DFT results

the Ca-Rh-Pt compound Ca₂RhPt₃ in R-3m was studied in MACE-MPA-0 (machine-learned potential), where its lowest optical phonon at the zone centre (negative if imaginary) equals 74.67 cm⁻¹.
WPSe₅ in C2/c was studied in HSE06 hybrid DFT, where its formation energy equals 0.0 eV per atom.
Within TPSSh, C₅FeSe₅ in C2/c is found to have a calculated band gap of 2.2 eV.
Within PET-OMAD-S+D3(BJ) (machine-learned potential), WSeTe in C2/m (C2/m order with 65% unlike pairs) is found to have a formation energy of -0.3 eV per atom.
Within r2SCAN+D3(BJ), PdO₂F₂ in P-1 (+2.4% biaxial strain in the (100) plane, other dimensions held) is found to have a calculated smallest direct gap of 1.192 eV.
Within revTPSS, the magnesium gold arsenide MgAuAs in P6₃/mmc (on the lattice of MgAuP) is found to have a density of states within about 0.2 eV of the Fermi level of 0.207 states/eV per atom.
D03 Fe₃Si (+2.4% uniaxial strain along [001]) was studied in DFT-LDA, where its net magnetic moment equals 1.0 μB per atom. When unstrained Fe3Si (DO3, Fm-3m) is measured, the saturation moment per atom is 1.2 μB (extrapolated to 0 K).
Fe2Pt2Ni7 in C2/m was studied in PET-OMat-S (machine-learned potential) (remark: without LO-TO splitting), where its highest zone-center phonon frequency equals 265 cm⁻¹.